{"compound": "gas-phase reaction CFClBr2⁻ → CClBr2⁻ + F", "method": "ωB97M-V//ωB97X-D3(BJ)", "remark": "not checked against measurements", "ΔE of dissociation at 0 K [eV]": 3.57}
{"compound": "amorphous InGaZnO4 (cooled at 3 K/ps)", "system": "Ga atom (bonded to 4 O at 1.83 to 1.86 Å) (the higher in coupling of 2 such), defect-free, quenched sample 7", "method": "r2SCAN with semicore states", "remark": "such values missed their lab check; a learned potential made the glass", "NQCC C_Q for Ga-71 [MHz]": 14.2}